formula & space group & theory & result \\
\hline
intermetallic Ba$_{2}$AuGa$_{3}$Sn$_{4}$ & P-4m2 & r²SCAN & average atomic basin volume of barium from Bader analysis 28.1 Å^3; average atomic basin volume of gold from Bader analysis 28.2 Å^3; average atomic basin volume of gallium from Bader analysis 22.8 Å^3; average atomic basin volume of tin from Bader analysis 29.3 Å^3 \\
Ba$_{3}$SrBr$_{8}$ (barium strontium bromide) & I4/mmm & r2SCAN+rVV10 & average atomic basin volume of barium from Bader analysis 27.4 Å^3; average atomic basin volume of strontium from Bader analysis 20.2 Å^3; average atomic basin volume of bromine from Bader analysis 39.6 Å^3 \\